HSE06 ΔSCF on r²SCAN+rVV10 geometries run on amorphous InGaZnO4 with a surface OH density of 6.9 nm⁻², F atom (bonded to Ga of the surface; accepting an H bond from O) of reacted F2 (split into F (on Ga and Zn) and F (on Ga)), coverage 0.86 × 10¹⁴ cm⁻² (remark: its lab check passed, but had no case like this; one small patch, and a learned potential made the glass; the surface is metastable, as it has a lower form; other products may be lower) finished: F 1s core-level binding energy (CLBE, from the surface's pre-adsorption vacuum level, aligned to one measured peak) = 688.81 eV
HSE06 ΔSCF on r²SCAN+rVV10 geometries run on fluorinated (-111) face of monoclinic-phase HfO2 carrying 18.3 fluorine atoms per square nanometer, surface F atom (bonded to Hf, and to Al of the adsorbate; 0.1 Å above the adsorbate-free surface's top heavy atom; one of 2 alike) beside reacted AlMe3 (split into CH3Al (on F) and C2H6 (with no bond to the surface)), coverage 0.76 × 10¹⁴ cm⁻² (remark: its lab check passed, but had no case like this; the surface is metastable, as it has a lower form; other products may be lower) finished: F 1s core-level binding energy (CLBE, from the surface's pre-adsorption vacuum level, aligned to one measured peak) = 693.96 eV
PBEsol ΔSCF on r²SCAN+rVV10 geometries run on (101)-oriented α-cristobalite SiO2 with a single-silanol surface concentration of 4.9 × 10¹⁴ cm⁻², F atom (in F3Ge; bonded to Ge; one of 3 alike) of reacted GeF4 (split into F3GeHO (with OH from the slab, with no bond to the surface) and F (on Si)), coverage 0.61 × 10¹⁴ cm⁻² (remark: its lab check passed, but had no case like this; other products may be lower) finished: F 1s core-level binding energy (CLBE, from the surface's pre-adsorption vacuum level, aligned to one measured peak) = 692.19 eV
PBEsol ΔSCF on r²SCAN+rVV10 geometries run on half-monolayer (2×1) phase of O in triply coordinated sites on Mo(110), F atom (bonded to C, and to Mo of the surface; one of 3 alike) of intact adsorbed hexafluorobutadiene, coverage 0.89 × 10¹⁴ cm⁻² (remark: its lab check passed, but had no case like this; a bond of the surface opens) finished: F 1s binding energy (referenced to the Fermi level, calibrated to one measured line) = 685.94 eV
RPBE ΔSCF on r²SCAN+rVV10 geometries run on clean C54-TiSi2(001), F atom (bonded to W, and to Ti of the surface; F-W 2.15 Å, F-surface Ti 1.94 Å) of intact adsorbed WF6, coverage 0.64 × 10¹⁴ cm⁻² (remark: its lab check passed, but had no case like this; the thin slab distorts; the surface is metastable, as it has a lower form; at best metastable, as a reacted form is lower) finished: F 1s binding energy (referenced to the Fermi level, calibrated to one measured line) = 684.51 eV
HSE06 ΔSCF on r²SCAN+rVV10 geometries run on H/Si0.5Ge0.5(100)-(2×1) with two H per dimer, one on each atom, F atom (in F2N; bonded to N; one of 2 alike) of reacted NF3 (split into F2N (on Ge) and F (on Si)), coverage 0.82 × 10¹⁴ cm⁻² (remark: one random arrangement of the alloy; other products may be lower; less sure, as electrons probably drifted into a level that the hole pulls down) finished: F 1s core-level binding energy (CLBE, from the surface's pre-adsorption vacuum level, aligned to one measured peak) = 690.39 eV
RPBE ΔSCF on r²SCAN+rVV10 geometries run on (2×2) phase of fcc-site O on Ir(111) at 1/4 ML coverage, F atom (bonded to W; one of 4 alike) of intact adsorbed WF6, coverage 0.98 × 10¹⁴ cm⁻² (remark: its lab check passed, but had no case like this; partly dissociated, with a bond stretched by over 18%; a bond of the surface opens) finished: F 1s binding energy (referenced to the Fermi level, calibrated to one measured line) = 683.46 eV
PBEsol ΔSCF on r²SCAN+rVV10 geometries run on hydroxylated alpha-phase Al2O3 (0001) with 15.3 × 10¹⁴ bridging OH groups per cm², F atom (in a molecule with no bond to the surface; bonded to C; one of 6 alike) of intact adsorbed hexafluoroacetylacetone (enol), coverage 0.73 × 10¹⁴ cm⁻² (remark: its lab check passed, but had no case like this; at best metastable, as a reacted form is lower; less sure, as electrons probably drifted into a level that the hole pulls down) finished: F 1s core-level binding energy (CLBE, from the surface's pre-adsorption vacuum level, aligned to one measured peak) = 693.39 eV
r²SCAN ΔSCF on r²SCAN+rVV10 geometries run on fluorinated wurtzite ZnO(10-10), with 11.9 F per nm², surface F atom (bonded to 3 Zn; 1.9 Å below the surface's top heavy atom; one of 4 alike) (remark: its lab check passed, but had no case like this; the surface is metastable, as it has a lower form) finished: F 1s photoelectron peak position on a vacuum-referenced binding-energy scale calibrated with one experimental line = 691.98 eV
r²SCAN ΔSCF on r²SCAN+rVV10 geometries run on clean InP(110), F atom (bonded to In of the surface) of reacted F2 (split into F (on P) and F (on In)), coverage 0.68 × 10¹⁴ cm⁻² (remark: its lab check passed, but had no case like this; other products may be lower) finished: F 1s core-level binding energy (CLBE, from the surface's pre-adsorption vacuum level, aligned to one measured peak) = 687.40 eV
HSE06 ΔSCF on r²SCAN+rVV10 geometries run on Si(100)-(2×1) with every dimer capped by one OH and one H, the OH groups aligned on one side of the row, F atom (in F4S, which has no bond to the surface; bonded to S; accepting an H bond from O; one of 2 alike) of reacted SF6 (split into F4S (with no bond to the surface) and 2 × F (on Si)), coverage 0.85 × 10¹⁴ cm⁻² (remark: its lab check passed, but had no case like this; other products may be lower) finished: F 1s core-level binding energy (CLBE, from the surface's pre-adsorption vacuum level, aligned to one measured peak) = 689.82 eV
HSE06 ΔSCF on r²SCAN+rVV10 geometries run on bare (010) face of beta-Ga2O3, F atom (in C5HF6O2; bonded to C; F-C 1.35 Å; one of 3 alike) of reacted hexafluoroacetylacetone (enol) (split into C5HF6O2 (on Ga and O) and H (on O)), coverage 0.73 × 10¹⁴ cm⁻² (remark: its lab check passed, but had no case like this; the surface is metastable, as it has a lower form; other products may be lower) finished: F 1s core-level binding energy (CLBE, from the surface's pre-adsorption vacuum level, aligned to one measured peak) = 693.32 eV